| formula | system | functional | remark | lower limit of log10 of the uptake rate on NiSi(010) over that on SiO2 (250 °C) | lower limit of log10 of the uptake rate on NiSi(010) over that on SiO2 (350 °C) | upper limit of log10 of the uptake rate on NiSi(010) over that on SiO2 (250 °C) | upper limit of log10 of the uptake rate on NiSi(010) over that on SiO2 (350 °C) |
|---|---|---|---|---|---|---|---|
| bare NiSi(010), in the setting Pnma, whose b is the shortest axis versus amorphous SiO2 with 4.1 OH per nm² | initial uptake of tricarbonyl(trimethylenemethane)ruthenium with no inhibitor, precursor at 10 Pa | transition-state theory on rev-vdW-DF2//r2SCAN+rVV10 (no better than guessing on published processes) | this method missed its lab check on sticking probabilities; first steps on ideal surfaces, not a film's selectivity; one patch of a glass that a learned potential made; the limits are for a further step that takes 1 s or no time; the reference surface relaxed to a lower form; the slab has a lower form; this approach missed its lab check on selectivity; uptake on NiSi(010) may be too high | 5.2 | 2.1 | 10.3 | 11.6 |